* monoclinic Ga2O3, Zn at the Ga position neighboring Al at the Ga position: HSE06 hybrid DFT total magnetic moment in charge state +1 2 μB, total magnetic moment in charge state 0 1 μB, total magnetic moment in charge state -1 0 μB
* SrHfO3 (Pnma), neutral missing Sr atom, strontium chemical potential at its upper limit: r2SCAN meta-GGA energy of formation 9.8 eV
* AlSnSbO6 (P-31c), N on O's site, in the growth that favours it most: r²SCAN with HSE06 band edges (remark: further charges may be stable) midgap formation energy 3.42 eV
* Sc4In2O9 (P-3c1), Sc vacancy, site 4d at 1/3 2/3 0.31, in the growth that favours it most: r²SCAN with HSE06 band edges formation energy (charge -3, Fermi level at VBM) 10.45 eV
* (101)-oriented rutile IrO2 surface, terminated by O over Ir: r2SCAN meta-GGA E_surf 2.0 J/m^2
* Mn2IrS6 (P-1): r²SCAN+rVV10 exfoliation energy per unit area 19.9 meV/Å², per-atom exfoliation energy 64 meV atom⁻¹, exfoliation energy for a more favorable stacking order 20.2 meV/Å², monolayer ionization energy 5.82 eV
* Ba3Sn2O7 (I4/mmm), Sb at the Sn position: DD-RSH-CAM (+/0) charge transition level above the VBM 4.82 eV, (+/0) charge transition level below the CBM 0.02 eV
* (001)-oriented BaGe2F6 surface (C2/c), terminated by F over F and F, from the bulk band edges: HSE06 hybrid DFT electron affinity (EA) 1.6 eV